transition-state theory on rev-vdW-DF2//r²SCAN+rVV10 run on dehydrated a-SiO2 (1.4 free OH nm⁻², strained and exposed Si), reaction GeH4 → GeH3* + H* (opening one of the surface's Si-O bonds), 1.45 nm² cell, gas at 10 Pa (remark: this method missed its lab check on sticking probabilities; one patch of a glass that a learned potential made; the slab has a lower form) finished: k_B T² d ln k/dT for the reaction from the adsorbed state at 250 °C = 0.56 eV, log10 of the first-order rate constant for reaction of the adsorbed species, in s⁻¹, at 250 °C = 5.6, log10 of the backward rate constant (s⁻¹) at 250 °C = 2.0, log₁₀ of the forward reaction rate per surface site (s⁻¹) at 250 °C, back reaction ignored = -2.4
PBE0-D3(BJ)//ωB97X-D3(BJ) run on gas-phase DEA reaction AlH(OH)2 + e⁻ → Al(OH)2⁻ + H (remark: not checked against measurements) finished: thermochemical threshold at 0 K = 2.12 eV
PBEsol on r²SCAN geometries run on Ru (P63/mmc), S solute atom at an Ru lattice site near the I2 SF on (0001) (remark: not checked against measurements; a lower structure may be missing) finished: E_seg at the site nearest the fault plane, negative for binding = -0.557 eV
r²SCAN on r²SCAN+rVV10 geometries run on surface-hydroxylated m-HfO2(-111) (2.3 OH_t and 2.3 OH_br per nm²), surface O atom (bonded to 2 Hf, and to C of the adsorbate; 0.8 Å below the adsorbate-free surface's top heavy atom) beside intact adsorbed CF3COOH, coverage 0.76 per nm² (remark: at best metastable, as a reacted form is lower; a bond of the surface opens) finished: ground-state Bader charge of O = -1.27 e, Bader charge on O in the core-hole state, including the charge of the hole = -0.75 e
DD-r²SCAN run on AlN, Mn_{Al}, in its lowest form at each charge (remark: not checked against measurements) finished: (−1/0) thermodynamic transition level above the valence band edge = 2.70 eV, shift per unit pressure of the (0/-1) defect level measured from the valence band edge, E_T − E_V = 22 meV/GPa, pressure coefficient of the (0/-1) transition level relative to the conduction band, as depth below the CBM = 22 meV/GPa; vs experimental value: AlN (P63mc): defect level above the valence band 2.6 eV (for Mn, deep acceptor, photoionization absorption bands)
HSE06 on r²SCAN geometries run on InP (F-43m), in compression along [110], other stresses relaxed (remark: not checked against measurements; a rough estimate, from a coarse k-mesh; in r2SCAN an instability sets in before the peak) finished: theoretical compressive strength estimated at the r2SCAN peak-stress strain = 26.0 GPa
rev-vdW-DF2 run on dissociation of adsorbed SiHCl into adsorbed SiCl and H on the Co/Si-terminated CoSi2(110) surface finished: d_TS(Si-H), breaking bond = 2.16 Å, TS imaginary mode frequency with a frozen slab (absolute value) = 113 cm⁻¹, Q_ads^TS (Bader, net) = -0.09 e, zero-point energy correction to the forward activation energy = -0.07 eV
r²SCAN on PBEsol geometries run on NiSi2 (Fm-3m), randomly distributed substitutional Si on Ni sites, 2.9 per 100 lattice sites, or 9% of the Ni sites finished: approx. Ni share of PDOS(E_F) = 62 %, approx. Si share of PDOS(E_F) = 38 %